Computed values

r2SCAN meta-GGA gives polar orthorhombic (Pca21) ZrO2 with Sb on 18.8% of the cation sites and compensating vacancies on 4.69% of the O sites (fully relaxed, one Zr26Sb6O61 SQS, uniform shift-across (SA) switching path through Pbcm, O passing through the cation planes) (remark: the same calculation in r2SCAN+rVV10 missed its lab check; real films switch at far lower fields) an intrinsic coercive field from the path's steepest slope (forward) of 17.4 MV/cm and an intrinsic coercive field from the path's steepest slope (backward) of 10.6 MV/cm. DFT (PBEsol) predicts that polar o-phase (Pca21) Hf0.25Zr0.75O2 containing uncompensated O vacancies at a site concentration of 4.69% (fully relaxed, one Zr24Hf8O61 SQS, uniform shift-across (SA) switching path through Pbcm, O passing through the cation planes) (remark: the same calculation in r2SCAN+rVV10 missed its lab check; real films switch at far lower fields) has an intrinsic coercive field from the path's steepest slope (forward) of 12.9 MV/cm and an intrinsic coercive field from the path's steepest slope (backward) of 12.7 MV/cm.